DFT results

* Hf4SiC2 (P21/m, no. 11), neutral Hf-site vacancy (16-fold site), pure-element reservoirs, 28-atom supercell: r2SCAN+SOC (remark: doubtful: it includes the strain energy of another functional's geometry) energy of formation 4.2 eV
* TaPt2Ni (Pmmn, no. 59), Nb-for-Ta substitution, 1 of 8 replaced: DFT-r2SCAN ΔE_sub 0.2 eV
* W2TiVO8 (P2/m, no. 10), neutral O-site vacancy (next to 2 Ti and 1 W), 24-atom simulation cell: DFT-r2SCAN (remark: not the ground state) average nearest-neighbor outward relaxation at the defect site 0.111 Å, largest displacement magnitude among host-lattice atoms 0.164 Å
* Mg3Ga13 (Amm2), Zn substituting for Ga (site 3 of 7), 1 in 26: DFT-PBEsol electronic density of states near the Fermi level (within about 0.4 eV) 0.366 states/eV per atom
* LiSb3O4Cl2(110) slab (Amm2, no. 38), slab thickness = 5.6 Å: DFT-PBEsol (remark: doubtful: the cell's symmetry or starting geometry may have kept it from a lower structure) calculated minimum direct band gap 2.186 eV
* Pb2CdSSe2(100) slab (I4mm, no. 107), slab thickness = 8.4 Å: DFT-PBEsol calculated minimum direct band gap 0.923 eV
* In4S3Se3(100) slab (C2, no. 5), slab thickness = 19.6 Å: DFT-HSE06 E_surf 0.3 J/m2
* SrGa5(11-20) slab (P6/mmm, no. 191), slab thickness = 4.6 Å: HSEsol (remark: doubtful: it includes the strain energy of another functional's geometry) E_surf 0.7 J/m2
* MgCdSSe (P3m1), (11-20) surface, 4.2 Å film: DFT-r2SCAN E_surf 0.4 J/m2
* Sr2CaAl9 (R-3m, no. 166), neutral Al-site vacancy (site 3 of 3), pure-element reservoirs, 48-atom supercell: TPSS (remark: doubtful: it includes the strain energy of another functional's geometry) energy of formation 1.0 eV
* CaNb2O6(010) slab (C2/m, no. 12), slab thickness = 3.8 Å: HSE12s calculated minimum direct band gap 5.146 eV
* V2Pd3Au3 (Fmmm, no. 69): DFT-PBEsol electronic density of states near the Fermi level (within about 0.4 eV) 1.058 states/eV per atom, electron spin polarization in an energy window around E_F 88.28 %, largest normal-mode wavenumber at the simulation cell's Brillouin-zone center 217.2 cm-1, maximum local spin moment 2.224 Bohr magnetons
* Sc4RhPd2In (R-3m, no. 166), Li-for-Pd substitution, 1 of 8 replaced: DFT-HSE06 (remark: doubtful: it includes the strain energy of another functional's geometry) ΔE_sub 1.8 eV
* La5AgZn4(110) slab (P4/mmm, no. 123), slab thickness = 7.9 Å: DFT-r2SCAN mean distance to the closest neighbouring atom 3.160 Å, slab thickness between the outermost nuclei 5.280 Å, smallest interatomic separation 3.117 Å
* K2BaCd2Te4(010) slab (C2/m, no. 12), slab thickness = 9.2 Å: DFT-HSE06 IP 4.2 eV
* Y3ZnAl2(10-10) slab (P-3m1, no. 164), slab thickness = 4.4 Å: rSCAN vacuum work function 3.3 eV